DFT results

Pt7MgSb2P2 (No. 139) by r²SCAN → shear modulus of elasticity 57.8 GPa, Young's modulus of elasticity 154 GPa, Poisson's ratio 0.33, mass density 12.9 g/cc, incompressibility K 155 GPa, universal anisotropy factor AU 0.86